First-principles data

r²SCAN run on Ta-terminated rock-salt TaN(111) / Si-terminated fluorite CoSi2(111) junction, listed from the bottom up, matched at 13:9 surface cells, strained by up to 0.3%, each crystal's close-packed rows turned from the last one's by 14° (remark: an idealized interface) finished: net Bader charge per unit area of the lower TaN = 5.0 e/nm², net Bader charge per area σ_Bader of the upper CoSi2 = -5.0 e/nm²
r²SCAN run on Ta-terminated (111) interface of NaCl-structure TaN with (111)-oriented FCC Ir, listed from the bottom up, matched at 3:4 surface cells, strained by up to 0.5%, each crystal's close-packed rows turned from the last one's by 30° (remark: an idealized interface) finished: net Bader charge per unit area of the lower TaN = 7.6 e/nm², Bader charge transfer per unit area, top Ir (positive when this Ir donates electrons) = -7.6 e/nm²